Simulation summary

When Mg on Ga's site next to Zn on Ga's site in wurtzite GaN (P63mc) (charge -1, spin 1/2, about C1 symmetry, nucleus: Ga with 4 N at 1.92 to 1.96 Å, 3.64 Å from the atom with the most spin) is calculated with DD-PBE0 on HSE06 geometries (remark: the isotropic part lacks core polarization), the Fermi contact term for ⁶⁹Ga is -23.3 MHz and the ⁶⁹Ga anisotropic hyperfine parameter b (A∥ = a + 2b) is 0.48 MHz.
When the Ge–Fe complex (Ge_Ga–Fe_Ga) in beta-gallium oxide (charge 0, spin 2, on the Ga site with 4 O at a mean 1.84 Å and the Ga site with 6 O at a mean 2.00 Å, about C1 symmetry, nucleus: Ga with 4 O at 1.81 to 1.86 Å, 3.36 Å from the atom with the most spin) is calculated with HSE06 (remark: the isotropic part lacks core polarization), the Fermi contact term for ⁶⁹Ga is 9.49 MHz and the ⁶⁹Ga anisotropic hyperfine parameter b (A∥ = a + 2b) is 0.63 MHz.